{"formula": "monoclinic Cu2HgSiSeTe3", "sg": "Cm", "xc": "DFT-r2SCAN", "average distance from the Si site to its 4 nearest neighbors [Å]": 2.493}
{"formula": "monoclinic MgBePbSiAs4", "sg": "C2", "xc": "DFT-HSE06", "average distance from the Si site to its 4 nearest neighbors [Å]": 2.393}